Relaxed structures from a DFT study of interstitial Ru inside the layer in free-standing monolayer 2H-WS2

They can include metastable forms and reference structures, such as a clean host or a free molecule. Learned potentials proposed many of the starting structures, and made any amorphous part.

A slab (RuS72W36, charge +2), relaxed in r2SCAN+rVV10:
109
Lattice="19.0199 0 0 -9.5099 16.4717 0 0 0 19" pbc="T T F"
S -0.001 2.17 7.734
S -7.631 15.384 7.731
S 7.63 15.385 7.731
S 3.197 1.846 8.033
S 6.357 1.838 8.027
S 9.51 1.833 8.034
S 12.663 1.838 8.028
S 15.822 1.846 8.034
S -1.608 4.631 8.029
S 1.607 4.631 8.028
S 4.77 4.586 8.028
S 7.93 4.578 8.034
S 11.09 4.578 8.035
S 14.249 4.586 8.029
S -3.175 7.335 8.035
S 0 7.338 8.034
S 3.174 7.335 8.035
S 6.343 7.318 8.035
S 9.51 7.314 8.035
S 12.677 7.318 8.035
S 7.923 10.046 8.029
S 11.096 10.046 8.029
S -4.744 10.053 8.035
S -1.581 10.067 8.039
S 1.581 10.067 8.039
S 4.744 10.053 8.035
S -6.303 12.762 8.027
S -3.154 12.801 8.033
S 0 12.806 8.038
S 3.154 12.801 8.033
S 6.303 12.763 8.028
S 9.51 12.778 8.034
S -4.696 15.547 8.026
S 4.695 15.547 8.027
S -1.569 15.552 8.033
S 1.569 15.552 8.034
W 0 -0.001 8.314
W 6.365 0.005 9.594
W 9.51 0.003 9.601
W 12.654 0.005 9.595
W 7.931 2.75 9.599
W 11.088 2.75 9.6
W -1.602 2.79 9.578
W 1.602 2.79 9.577
W 4.772 2.754 9.59
W 14.248 2.754 9.591
W 0 5.512 9.593
W 3.188 5.509 9.595
W 6.348 5.492 9.6
W 9.51 5.49 9.602
W 12.672 5.492 9.6
W 15.832 5.509 9.596
W -1.586 8.241 9.604
W 1.586 8.241 9.604
W 4.759 8.233 9.602
W 7.926 8.227 9.6
W 11.093 8.227 9.6
W 14.261 8.233 9.602
W -3.165 10.976 9.603
W 0 10.98 9.607
W 3.165 10.976 9.603
W 6.332 10.955 9.595
W 9.51 10.961 9.591
W 12.687 10.955 9.595
W -7.894 13.689 9.577
W -4.736 13.714 9.592
W -1.579 13.724 9.603
W 1.579 13.724 9.603
W 4.736 13.714 9.592
W 7.894 13.689 9.577
W -6.293 16.463 9.576
W 6.292 16.463 9.577
Ru -9.51 16.47 10.524
S 3.178 1.834 11.132
S 15.841 1.834 11.133
S 9.51 12.801 11.133
S -4.718 15.56 11.149
S 6.348 1.836 11.161
S 9.51 1.834 11.167
S 12.672 1.836 11.162
S -1.608 4.605 11.152
S 1.608 4.605 11.151
S 4.765 4.578 11.162
S 7.928 4.576 11.167
S 11.091 4.576 11.167
S 14.255 4.578 11.163
S -3.175 7.327 11.168
S 0 7.328 11.168
S 3.175 7.327 11.168
S 6.344 7.317 11.167
S 9.51 7.316 11.167
S 12.676 7.318 11.168
S -4.751 10.057 11.168
S -1.585 10.066 11.172
S 1.584 10.066 11.171
S 4.751 10.057 11.168
S 7.927 10.055 11.162
S 11.093 10.055 11.162
S -6.325 12.776 11.15
S -3.163 12.807 11.167
S 0 12.81 11.171
S 3.163 12.807 11.167
S 6.325 12.776 11.151
S -1.577 15.557 11.166
S 1.576 15.557 11.167
S 4.717 15.56 11.15
S 0 2.097 11.269
S -7.692 15.422 11.267
S 7.692 15.422 11.268

A slab (RuS72W36, charge +2, net moment 2 μB), relaxed in r2SCAN+rVV10:
109
Lattice="19.0199 0 0 -9.5099 16.4717 0 0 0 19" pbc="T T F"
S -7.586 15.366 7.741
S 0.008 2.179 7.792
S 7.648 15.392 7.832
S 3.193 1.839 8.036
S 6.357 1.839 8.024
S 9.508 1.834 8.026
S 12.657 1.838 8.017
S 15.817 1.848 8.011
S 1.614 4.649 8.017
S 4.772 4.582 8.026
S 7.929 4.577 8.028
S 11.087 4.578 8.024
S 14.246 4.59 8.014
S -1.615 4.654 8.013
S -3.175 7.342 8.018
S 0.004 7.348 8.02
S 3.179 7.339 8.026
S 6.345 7.316 8.028
S 9.509 7.312 8.026
S 12.675 7.318 8.022
S -4.736 10.047 8.019
S 7.925 10.045 8.022
S 11.097 10.043 8.018
S -1.575 10.068 8.025
S 1.585 10.068 8.028
S 4.744 10.05 8.025
S -6.282 12.742 8.017
S -3.14 12.795 8.019
S 0.005 12.805 8.027
S 3.151 12.797 8.023
S 6.293 12.751 8.017
S 9.513 12.779 8.025
S -4.667 15.541 8.02
S 4.678 15.544 8.016
S -1.56 15.551 8.025
S 1.566 15.551 8.023
W -9.461 16.465 8.355
W 6.38 0.004 9.589
W 9.513 0.004 9.593
W 12.646 0.005 9.585
W 7.932 2.75 9.594
W -1.613 2.813 9.556
W 1.599 2.819 9.573
W 4.771 2.751 9.59
W 11.087 2.751 9.59
W 14.247 2.756 9.575
W 0.002 5.527 9.58
W 3.193 5.516 9.59
W 6.349 5.491 9.594
W 9.51 5.489 9.593
W 12.67 5.493 9.588
W 15.826 5.52 9.581
W -1.585 8.244 9.59
W 1.589 8.245 9.594
W 4.761 8.233 9.595
W 7.928 8.226 9.592
W 11.094 8.225 9.589
W 14.263 8.231 9.589
W 6.33 10.949 9.589
W 12.697 10.941 9.583
W -3.158 10.972 9.59
W 0.004 10.98 9.595
W 3.166 10.975 9.595
W 9.514 10.961 9.582
W -7.866 13.678 9.562
W -4.715 13.703 9.582
W -1.571 13.72 9.593
W 1.58 13.723 9.594
W 4.728 13.709 9.582
W 7.879 13.669 9.571
W -6.27 16.436 9.571
W 6.267 16.467 9.562
Ru -9.443 16.466 10.579
S 3.175 1.825 11.127
S 15.841 1.841 11.116
S -1.614 4.625 11.134
S 1.608 4.63 11.145
S 14.254 4.58 11.148
S -6.302 12.754 11.137
S 6.311 12.766 11.145
S 9.522 12.802 11.121
S -4.687 15.547 11.143
S 4.704 15.556 11.14
S 6.351 1.835 11.158
S 9.512 1.835 11.16
S 12.672 1.839 11.15
S -0.014 2.117 11.222
S 4.766 4.578 11.158
S 7.93 4.577 11.161
S 11.092 4.577 11.158
S -3.175 7.332 11.156
S 0 7.336 11.158
S 3.177 7.333 11.161
S 6.346 7.317 11.161
S 9.512 7.315 11.159
S 12.677 7.317 11.156
S -4.742 10.051 11.157
S -1.58 10.065 11.16
S 1.586 10.067 11.163
S 4.75 10.055 11.162
S 7.93 10.054 11.154
S 11.097 10.052 11.152
S -3.15 12.798 11.158
S 0.004 12.807 11.162
S 3.16 12.804 11.16
S 7.705 15.435 11.205
S -1.566 15.552 11.161
S 1.575 15.555 11.16
S -7.637 15.38 11.259

A slab (RuS72W36, charge +2, net moment 4 μB), relaxed in r2SCAN+rVV10:
109
Lattice="19.0199 0 0 -9.5099 16.4717 0 0 0 19" pbc="T T F"
S 0.003 2.179 7.779
S -7.62 15.384 7.777
S 7.632 15.387 7.784
S 3.189 1.841 7.984
S 6.359 1.842 7.98
S 9.515 1.834 7.984
S 12.665 1.838 7.981
S 15.833 1.848 7.984
S 4.775 4.585 7.981
S 7.931 4.578 7.987
S 11.092 4.581 7.986
S 14.253 4.585 7.98
S -1.616 4.654 7.972
S 1.617 4.657 7.974
S -3.174 7.345 7.978
S 3.178 7.341 7.98
S 6.346 7.322 7.984
S 9.514 7.314 7.985
S 12.676 7.317 7.983
S 0.005 7.35 7.977
S -4.735 10.049 7.978
S 7.925 10.048 7.98
S 11.098 10.049 7.979
S -1.578 10.068 7.979
S 1.584 10.072 7.981
S 4.747 10.051 7.98
S -6.286 12.744 7.97
S -3.141 12.799 7.976
S 0.006 12.806 7.981
S 3.147 12.797 7.978
S 6.291 12.752 7.973
S 9.518 12.787 7.983
S -4.667 15.543 7.973
S 4.68 15.543 7.973
S -1.563 15.552 7.98
S 1.569 15.556 7.98
W 0.008 0.003 8.41
W 6.379 0.007 9.544
W 12.652 0.001 9.545
W -1.595 2.824 9.525
W 1.601 2.826 9.526
W 4.767 2.751 9.542
W 14.253 2.752 9.543
W -3.189 5.525 9.544
W -0.003 5.53 9.539
W 3.196 5.519 9.545
W -1.581 8.248 9.548
W 11.097 8.232 9.549
W 14.261 8.233 9.548
W 1.589 8.253 9.549
W -6.319 10.946 9.542
W -3.157 10.977 9.547
W 0 10.98 9.55
W 3.167 10.973 9.549
W 6.328 10.955 9.544
W 9.511 10.966 9.541
W -7.86 13.678 9.523
W -4.721 13.703 9.537
W -1.567 13.72 9.548
W 1.577 13.727 9.549
W 4.722 13.707 9.541
W 7.876 13.672 9.525
W -6.262 16.444 9.524
W 6.269 16.455 9.526
W 9.51 0.003 9.551
W 7.937 2.749 9.551
W 11.092 2.754 9.551
W 6.35 5.498 9.551
W 9.51 5.49 9.553
W 12.678 5.493 9.55
W 4.758 8.233 9.551
W 7.931 8.227 9.551
Ru 0.011 0.005 10.664
S 3.17 1.828 11.079
S 6.349 1.839 11.113
S 9.515 1.833 11.119
S 12.674 1.836 11.112
S 15.853 1.836 11.081
S -1.611 4.636 11.101
S 1.609 4.638 11.1
S 4.768 4.578 11.113
S 7.929 4.577 11.118
S 11.095 4.58 11.118
S 14.26 4.579 11.112
S -3.173 7.34 11.115
S 0.004 7.341 11.114
S 3.175 7.336 11.117
S 6.346 7.323 11.118
S 9.515 7.317 11.118
S 12.677 7.319 11.117
S -4.739 10.053 11.115
S -1.581 10.068 11.118
S 1.584 10.072 11.118
S 4.75 10.055 11.117
S 7.928 10.057 11.111
S 11.096 10.059 11.111
S -6.3 12.757 11.099
S -3.151 12.803 11.113
S 0.005 12.807 11.118
S 3.154 12.801 11.116
S 6.307 12.766 11.103
S 9.518 12.81 11.08
S -4.688 15.545 11.099
S 4.7 15.549 11.103
S -1.569 15.552 11.116
S 1.574 15.557 11.117
S 0.004 2.147 11.223
S -7.647 15.4 11.222
S 7.662 15.403 11.208

A slab (RuS72W36, net moment 2 μB), relaxed in r2SCAN+rVV10:
109
Lattice="19.0199 0 0 -9.5099 16.4717 0 0 0 19" pbc="T T F"
S 0 2.133 7.752
S -7.663 15.404 7.753
S 7.664 15.405 7.753
S 6.349 1.836 7.943
S 9.511 1.833 7.942
S 12.672 1.835 7.944
S -1.605 4.626 7.945
S 1.607 4.626 7.945
S 4.765 4.579 7.944
S 7.929 4.577 7.944
S 11.093 4.577 7.944
S 14.256 4.579 7.944
S -3.173 7.335 7.937
S 0.001 7.339 7.936
S 3.175 7.335 7.938
S 6.344 7.319 7.943
S 9.51 7.317 7.944
S 12.677 7.318 7.943
S -4.744 10.055 7.937
S -1.581 10.068 7.936
S 1.582 10.068 7.936
S 4.745 10.055 7.938
S 7.926 10.056 7.944
S 11.095 10.056 7.944
S -6.306 12.767 7.945
S -3.153 12.801 7.936
S 0.001 12.807 7.936
S 3.155 12.802 7.937
S 6.307 12.767 7.946
S -4.7 15.549 7.945
S 4.701 15.549 7.946
S -1.57 15.552 7.937
S 1.572 15.552 7.937
S 3.182 1.837 7.962
S 15.838 1.837 7.962
S 9.51 12.796 7.962
W 0.001 0 8.544
W 6.371 -0.001 9.504
W 9.511 0 9.504
W 12.65 -0.001 9.505
W 4.764 2.75 9.509
W 7.93 2.748 9.507
W 11.091 2.748 9.507
W -1.598 2.804 9.509
W 1.598 2.804 9.509
W 14.257 2.75 9.51
W -3.184 5.517 9.505
W 0.001 5.524 9.504
W 3.186 5.517 9.505
W 6.346 5.492 9.507
W 9.511 5.49 9.508
W 12.675 5.492 9.507
W -4.755 8.235 9.504
W -1.584 8.246 9.503
W 1.586 8.246 9.503
W 4.756 8.235 9.505
W 7.926 8.23 9.508
W 11.095 8.23 9.508
W -6.323 10.954 9.505
W -3.161 10.976 9.502
W 0.001 10.981 9.502
W 3.162 10.976 9.503
W 6.325 10.954 9.506
W 9.511 10.97 9.51
W -7.88 13.685 9.51
W -4.725 13.709 9.504
W -1.576 13.721 9.502
W 1.577 13.721 9.503
W 4.727 13.709 9.505
W 7.882 13.685 9.51
W -6.282 16.453 9.509
W 6.283 16.453 9.51
Ru 0.001 0 10.783
S 3.175 1.832 11.056
S 6.349 1.833 11.071
S 9.51 1.831 11.07
S 12.672 1.833 11.071
S 15.846 1.833 11.057
S -1.608 4.631 11.067
S 1.609 4.631 11.067
S 4.762 4.581 11.071
S 7.928 4.576 11.071
S 11.093 4.576 11.072
S 14.259 4.581 11.071
S -3.172 7.337 11.07
S 0 7.341 11.071
S 3.173 7.336 11.07
S 6.341 7.319 11.071
S 9.511 7.317 11.072
S 12.68 7.32 11.07
S -4.742 10.055 11.07
S -1.58 10.068 11.068
S 1.581 10.068 11.069
S 4.743 10.055 11.071
S 7.924 10.057 11.072
S 11.098 10.057 11.071
S -6.303 12.763 11.067
S -3.152 12.801 11.07
S 0 12.806 11.068
S 3.153 12.801 11.071
S 6.304 12.763 11.068
S 9.511 12.806 11.058
S -4.694 15.549 11.066
S 4.696 15.549 11.067
S -1.569 15.55 11.07
S 1.57 15.55 11.07
S 0.001 2.162 11.247
S -7.636 15.39 11.247
S 7.638 15.391 11.248

A slab (RuS72W36, charge +1, net moment 1 μB), relaxed in r2SCAN+rVV10:
109
Lattice="19.0199 0 0 -9.5099 16.4717 0 0 0 19" pbc="T T F"
S 0.018 2.174 7.731
S -7.614 15.397 7.723
S 7.662 15.403 7.822
S 3.188 1.839 8.036
S 6.35 1.837 8.02
S 9.507 1.832 8.019
S 12.661 1.833 8.01
S 15.822 1.842 8.003
S -1.607 4.636 8.001
S 1.612 4.635 8.012
S 4.767 4.579 8.021
S 7.925 4.575 8.021
S 11.086 4.576 8.012
S 14.249 4.586 7.999
S -3.171 7.34 8
S 0.005 7.344 8.007
S 3.178 7.336 8.019
S 6.341 7.316 8.02
S 9.506 7.312 8.013
S 12.676 7.318 8.005
S 7.919 10.048 8.011
S 11.096 10.047 8
S -4.738 10.054 8.001
S -1.575 10.071 8.011
S 1.587 10.07 8.018
S 4.746 10.055 8.018
S -6.297 12.761 8.001
S -3.146 12.802 8.007
S 0.006 12.809 8.018
S 3.157 12.803 8.018
S 6.305 12.765 8.014
S 9.507 12.781 8.005
S -4.688 15.549 8.012
S 4.698 15.549 8.014
S -1.567 15.554 8.018
S 1.572 15.552 8.017
W 0.035 0.015 8.409
W -1.605 2.793 9.545
W -7.891 13.686 9.546
W 6.37 0.002 9.582
W 9.513 0.002 9.585
W 12.655 0.002 9.579
W 15.793 0.004 9.564
W 7.929 2.748 9.586
W 1.588 2.806 9.57
W 4.766 2.751 9.587
W 11.089 2.75 9.579
W 14.251 2.756 9.563
W 0.002 5.522 9.568
W 3.187 5.514 9.583
W 6.345 5.491 9.587
W 9.51 5.49 9.581
W 12.673 5.493 9.571
W 15.831 5.517 9.562
W -4.756 8.234 9.568
W -1.585 8.245 9.573
W 1.587 8.246 9.582
W 4.759 8.235 9.586
W 7.927 8.227 9.58
W 11.094 8.227 9.571
W -3.161 10.976 9.573
W 0.003 10.982 9.583
W 3.167 10.977 9.586
W 6.33 10.957 9.58
W 9.513 10.963 9.565
W 12.694 10.95 9.562
W -4.725 13.71 9.568
W -1.575 13.722 9.582
W 1.581 13.724 9.586
W 4.737 13.715 9.579
W 7.899 13.675 9.565
W -6.286 16.442 9.569
Ru 0.06 0.028 10.631
S 3.167 1.827 11.123
S 9.513 1.834 11.149
S 12.676 1.84 11.139
S 15.843 1.846 11.107
S -1.613 4.616 11.117
S 1.602 4.624 11.137
S 11.095 4.579 11.143
S 14.258 4.582 11.131
S -3.175 7.331 11.135
S -0.003 7.335 11.142
S 6.345 7.32 11.15
S 9.514 7.318 11.143
S 12.679 7.319 11.135
S -4.747 10.055 11.135
S -1.584 10.066 11.142
S 7.932 10.057 11.14
S 11.099 10.055 11.131
S -6.317 12.765 11.117
S -3.158 12.8 11.142
S 6.324 12.777 11.138
S 9.522 12.798 11.108
S -4.703 15.546 11.136
S -1.57 15.552 11.15
S 4.718 15.559 11.137
S 6.348 1.832 11.151
S 4.761 4.579 11.151
S 7.93 4.577 11.15
S 3.173 7.334 11.151
S 1.583 10.068 11.15
S 4.751 10.059 11.152
S 0.002 12.808 11.15
S 3.163 12.807 11.151
S 7.712 15.435 11.25
S 1.578 15.556 11.151
S -0.022 2.145 11.272
S -7.656 15.377 11.277

A slab (RuS72W36, charge +1, net moment 3 μB), relaxed in r2SCAN+rVV10:
109
Lattice="19.0199 0 0 -9.5099 16.4717 0 0 0 19" pbc="T T F"
S 0.001 2.182 7.785
S -7.619 15.38 7.785
S 7.622 15.381 7.785
S 3.191 1.841 7.993
S 6.357 1.838 7.988
S 9.511 1.835 7.993
S 12.665 1.838 7.988
S 15.831 1.842 7.993
S 4.771 4.585 7.988
S 7.932 4.578 7.993
S 11.091 4.578 7.994
S 14.251 4.585 7.988
S -1.613 4.655 7.983
S 1.616 4.655 7.983
S -3.175 7.342 7.988
S 3.178 7.342 7.987
S 6.346 7.318 7.992
S 9.511 7.315 7.994
S 12.677 7.318 7.993
S 0.001 7.351 7.985
S -4.738 10.05 7.988
S 4.741 10.05 7.988
S 7.925 10.048 7.988
S 11.097 10.048 7.988
S -1.579 10.069 7.99
S 1.581 10.069 7.99
S -6.284 12.746 7.983
S 6.287 12.746 7.983
S -3.142 12.796 7.985
S 0.001 12.806 7.99
S 3.145 12.796 7.985
S 9.511 12.788 7.993
S -4.67 15.542 7.983
S 4.673 15.542 7.983
S -1.562 15.551 7.988
S 1.565 15.551 7.988
W 0.002 0 8.396
W -1.599 2.822 9.533
W 1.602 2.822 9.533
W 4.768 2.752 9.549
W 14.254 2.752 9.549
W 0.002 5.534 9.547
W 9.511 10.967 9.55
W -7.865 13.674 9.533
W -4.716 13.705 9.547
W 4.719 13.705 9.547
W 7.867 13.675 9.533
W -6.264 16.446 9.533
W 6.267 16.447 9.533
W 6.38 0.002 9.552
W 9.511 0.003 9.557
W 12.643 0.002 9.552
W 7.932 2.75 9.557
W 11.091 2.75 9.557
W -3.19 5.523 9.552
W 3.193 5.523 9.552
W 6.349 5.493 9.557
W 9.511 5.49 9.56
W 12.674 5.493 9.558
W -1.585 8.248 9.556
W 1.588 8.248 9.556
W 4.759 8.234 9.557
W 7.928 8.228 9.557
W 11.095 8.228 9.558
W 14.264 8.234 9.557
W -6.321 10.946 9.552
W 6.324 10.947 9.552
W -3.159 10.974 9.556
W 0.001 10.981 9.558
W 3.162 10.974 9.556
W -1.573 13.721 9.556
W 1.575 13.721 9.556
Ru 0.002 0 10.644
S 3.172 1.831 11.087
S 6.348 1.836 11.118
S 9.511 1.834 11.123
S 12.674 1.836 11.118
S 15.85 1.831 11.087
S -1.608 4.635 11.106
S 1.611 4.635 11.106
S 4.765 4.579 11.118
S 7.929 4.577 11.124
S 11.093 4.577 11.124
S 14.258 4.579 11.118
S -3.173 7.337 11.124
S 0.001 7.342 11.122
S 3.176 7.337 11.124
S 6.345 7.319 11.123
S 9.511 7.317 11.124
S 12.678 7.319 11.123
S -4.742 10.054 11.124
S -1.58 10.068 11.125
S 1.583 10.068 11.125
S 4.745 10.054 11.124
S 7.927 10.057 11.118
S 11.095 10.057 11.118
S -6.299 12.76 11.106
S -3.15 12.801 11.123
S 0.001 12.807 11.125
S 3.153 12.801 11.123
S 6.302 12.76 11.106
S 9.511 12.81 11.087
S -4.689 15.548 11.106
S 4.693 15.548 11.106
S -1.567 15.553 11.124
S 1.57 15.553 11.124
S 0.001 2.139 11.215
S -7.656 15.402 11.215
S 7.66 15.403 11.214

A slab (RuS72W36, charge +2), relaxed in HSE06:
109
Lattice="18.9535 0 0 -9.4768 16.4142 0 0 0 19" pbc="T T F"
S 0.002 2.163 7.732
S -7.605 15.331 7.727
S 7.606 15.33 7.729
S 3.187 1.841 8.042
S 6.335 1.831 8.036
S 9.477 1.827 8.043
S 12.618 1.831 8.035
S 15.767 1.84 8.04
S -1.6 4.611 8.036
S 1.601 4.612 8.037
S 4.754 4.571 8.037
S 7.903 4.563 8.044
S 11.051 4.562 8.043
S 14.2 4.571 8.036
S -3.162 7.31 8.043
S 0.001 7.312 8.042
S 3.163 7.31 8.044
S 6.321 7.293 8.044
S 9.477 7.289 8.044
S 12.633 7.293 8.043
S -4.727 10.019 8.043
S -1.575 10.032 8.048
S 1.576 10.032 8.048
S 4.728 10.019 8.044
S 7.895 10.011 8.037
S 11.058 10.011 8.037
S -6.283 12.721 8.035
S 6.283 12.721 8.036
S 9.477 12.733 8.042
S -3.143 12.757 8.041
S 0 12.762 8.047
S 3.144 12.757 8.041
S -4.682 15.494 8.034
S -1.564 15.498 8.042
S 1.565 15.498 8.042
S 4.683 15.494 8.034
W 0 0 8.331
W 6.342 0.005 9.597
W 9.477 0.003 9.604
W 12.613 0.005 9.597
W 4.755 2.745 9.594
W 7.903 2.74 9.603
W 11.051 2.74 9.603
W 14.199 2.745 9.593
W -1.593 2.775 9.58
W 1.593 2.775 9.581
W 0 5.491 9.597
W 3.176 5.489 9.6
W 6.325 5.473 9.604
W 9.477 5.471 9.606
W 12.629 5.473 9.603
W 15.778 5.488 9.598
W -1.58 8.212 9.608
W 1.581 8.212 9.608
W 4.742 8.205 9.606
W 7.899 8.199 9.604
W 11.055 8.199 9.604
W 14.212 8.205 9.605
W -3.155 10.939 9.607
W 0 10.942 9.611
W 3.155 10.939 9.608
W 6.311 10.919 9.599
W 9.477 10.923 9.594
W 12.643 10.919 9.598
W -7.869 13.647 9.579
W 7.869 13.647 9.58
W -4.721 13.668 9.595
W -1.574 13.676 9.606
W 1.575 13.676 9.607
W 4.722 13.668 9.595
W -6.277 16.405 9.579
W 6.278 16.406 9.578
Ru 0.001 -0.002 10.534
S 3.168 1.828 11.13
S 15.786 1.828 11.129
S -1.601 4.585 11.149
S -6.306 12.734 11.148
S 6.306 12.735 11.149
S 9.477 12.757 11.13
S -4.705 15.508 11.147
S 4.706 15.508 11.147
S 6.325 1.829 11.161
S 9.477 1.827 11.165
S 12.629 1.829 11.16
S 1.601 4.585 11.15
S 4.747 4.562 11.162
S 7.901 4.56 11.167
S 11.054 4.56 11.166
S 14.207 4.562 11.16
S -3.164 7.301 11.166
S 0 7.301 11.167
S 3.164 7.301 11.168
S 6.322 7.293 11.167
S 9.477 7.291 11.167
S 12.633 7.292 11.166
S -4.735 10.023 11.166
S -1.579 10.031 11.171
S 1.579 10.031 11.171
S 4.735 10.024 11.167
S 7.899 10.021 11.162
S 11.055 10.021 11.161
S -3.154 12.764 11.166
S 0 12.766 11.17
S 3.154 12.764 11.166
S -1.572 15.503 11.165
S 1.572 15.503 11.165
S -0.001 2.093 11.273
S -7.662 15.367 11.27
S 7.663 15.368 11.271

A slab (RuS72W36, charge +2, net moment 2 μB), relaxed in HSE06:
109
Lattice="18.9535 0 0 -9.4768 16.4142 0 0 0 19" pbc="T T F"
S 0.018 2.205 7.759
S -7.562 15.327 7.771
S 7.609 15.333 7.849
S 6.333 1.831 8.04
S 9.475 1.825 8.042
S 12.614 1.828 8.032
S 15.764 1.836 8.025
S -1.608 4.639 8.021
S 1.611 4.636 8.03
S 4.755 4.565 8.039
S 7.901 4.558 8.042
S 11.047 4.559 8.036
S 14.196 4.57 8.024
S -3.163 7.317 8.027
S 0.004 7.325 8.029
S 3.168 7.314 8.039
S 6.321 7.288 8.041
S 9.474 7.283 8.036
S 12.631 7.29 8.031
S -4.72 10.013 8.027
S -1.57 10.034 8.036
S 1.579 10.034 8.041
S 4.726 10.014 8.039
S 7.892 10.006 8.031
S 11.059 10.005 8.023
S -6.262 12.699 8.021
S 6.269 12.703 8.03
S 9.474 12.729 8.023
S -3.13 12.752 8.03
S 0.004 12.761 8.041
S 3.139 12.752 8.038
S -4.655 15.488 8.03
S -1.557 15.497 8.04
S 1.561 15.496 8.039
S 4.662 15.487 8.03
S 3.183 1.835 8.05
W 0.031 0.022 8.348
W 6.354 0.002 9.599
W 9.479 0.002 9.604
W 12.604 0.003 9.597
W 4.753 2.742 9.601
W 7.903 2.738 9.604
W 11.05 2.74 9.599
W 14.2 2.745 9.582
W -1.594 2.8 9.557
W 1.585 2.807 9.578
W 0.001 5.511 9.585
W 3.182 5.498 9.599
W 6.326 5.471 9.604
W 9.477 5.468 9.601
W 12.627 5.472 9.593
W 15.771 5.501 9.583
W -1.58 8.216 9.595
W 1.582 8.217 9.601
W 4.743 8.204 9.604
W 7.9 8.195 9.599
W 11.055 8.195 9.593
W 14.213 8.203 9.592
W -3.149 10.935 9.596
W 0.003 10.942 9.604
W 3.154 10.936 9.604
W 6.307 10.909 9.596
W 9.479 10.921 9.581
W 12.651 10.904 9.584
W -7.849 13.627 9.556
W 7.857 13.618 9.572
W -4.703 13.657 9.586
W -1.568 13.672 9.602
W 1.573 13.674 9.605
W 4.712 13.66 9.593
W -6.25 16.381 9.579
W 6.248 16.403 9.574
Ru 0.055 0.038 10.568
S 3.159 1.823 11.13
S 15.792 1.836 11.116
S -1.609 4.608 11.13
S 1.602 4.615 11.146
S 14.206 4.564 11.149
S 11.058 10.017 11.148
S -6.289 12.713 11.131
S 6.294 12.722 11.146
S 9.488 12.753 11.116
S -4.678 15.49 11.147
S 4.69 15.499 11.147
S 6.327 1.827 11.164
S 9.479 1.827 11.165
S 12.631 1.832 11.155
S -0.017 2.141 11.241
S 4.748 4.563 11.164
S 7.903 4.56 11.166
S 11.055 4.561 11.16
S -3.165 7.306 11.155
S -0.002 7.311 11.16
S 3.165 7.308 11.166
S 6.324 7.292 11.165
S 9.48 7.289 11.16
S 12.633 7.291 11.155
S -4.73 10.016 11.155
S -1.578 10.03 11.161
S 1.578 10.031 11.167
S 4.734 10.019 11.166
S 7.904 10.018 11.154
S -3.145 12.753 11.16
S 0.002 12.761 11.167
S 3.149 12.758 11.165
S -7.637 15.33 11.234
S 7.688 15.377 11.207
S -1.563 15.497 11.166
S 1.569 15.5 11.167

A slab (RuS72W36, charge +2), relaxed in HSE06:
109
Lattice="18.9535 0 0 -9.4768 16.4142 0 0 0 19" pbc="T T F"
S 0.011 2.209 7.76
S -7.562 15.321 7.768
S 7.614 15.339 7.861
S 3.18 1.836 8.049
S 6.333 1.833 8.039
S 9.474 1.827 8.042
S 12.614 1.83 8.034
S 15.763 1.838 8.028
S -1.61 4.643 8.023
S 1.61 4.639 8.031
S 4.754 4.567 8.039
S 7.9 4.561 8.043
S 11.047 4.561 8.038
S 14.195 4.573 8.026
S -3.164 7.319 8.029
S 0.003 7.327 8.031
S 3.167 7.316 8.04
S 6.32 7.291 8.042
S 9.474 7.286 8.037
S 12.631 7.292 8.033
S -4.72 10.014 8.029
S -1.571 10.036 8.038
S 1.579 10.036 8.043
S 4.725 10.017 8.04
S 7.892 10.008 8.033
S 11.058 10.006 8.026
S -6.261 12.698 8.023
S 6.27 12.707 8.033
S 9.474 12.731 8.026
S -3.13 12.753 8.032
S 0.004 12.763 8.043
S 3.139 12.755 8.04
S -4.655 15.489 8.031
S -1.557 15.499 8.041
S 1.561 15.498 8.041
S 4.663 15.49 8.034
W 0.041 0.028 8.357
W 6.353 0.004 9.6
W 9.478 0.004 9.605
W 12.603 0.005 9.599
W 4.752 2.743 9.6
W 7.902 2.74 9.604
W 11.049 2.742 9.601
W 14.199 2.747 9.585
W -1.597 2.804 9.559
W 1.583 2.809 9.577
W 0 5.513 9.587
W 3.181 5.5 9.599
W 6.324 5.473 9.604
W 9.476 5.47 9.602
W 12.626 5.474 9.595
W 15.77 5.503 9.587
W -1.58 8.218 9.598
W 1.581 8.219 9.603
W 4.743 8.206 9.605
W 7.899 8.197 9.6
W 11.054 8.197 9.595
W 14.212 8.205 9.595
W -3.15 10.936 9.598
W 0.002 10.944 9.605
W 3.154 10.938 9.606
W 6.306 10.911 9.598
W 9.479 10.922 9.584
W 12.651 10.905 9.586
W -7.849 13.627 9.558
W 7.858 13.622 9.576
W -4.703 13.658 9.587
W -1.568 13.674 9.603
W 1.573 13.676 9.606
W 4.711 13.663 9.596
W -6.252 16.381 9.578
W 6.25 16.407 9.578
Ru 0.05 0.034 10.578
S 3.158 1.824 11.129
S 15.791 1.84 11.12
S -1.61 4.611 11.133
S 1.601 4.616 11.146
S -6.289 12.715 11.133
S 6.293 12.723 11.149
S 9.488 12.754 11.119
S -4.68 15.492 11.147
S 4.689 15.502 11.15
S 6.326 1.829 11.164
S 9.478 1.829 11.166
S 12.629 1.834 11.157
S -0.016 2.141 11.24
S 4.747 4.564 11.163
S 7.901 4.562 11.166
S 11.053 4.563 11.162
S 14.205 4.566 11.151
S -3.165 7.309 11.158
S -0.002 7.313 11.161
S 3.164 7.31 11.166
S 6.323 7.293 11.165
S 9.478 7.291 11.162
S 12.632 7.293 11.157
S -4.73 10.018 11.158
S -1.578 10.032 11.164
S 1.578 10.033 11.168
S 4.733 10.021 11.168
S 7.903 10.02 11.156
S 11.057 10.018 11.151
S -3.145 12.756 11.162
S 0.001 12.764 11.169
S 3.148 12.76 11.168
S -7.636 15.332 11.237
S 7.682 15.377 11.217
S -1.564 15.499 11.167
S 1.568 15.502 11.168
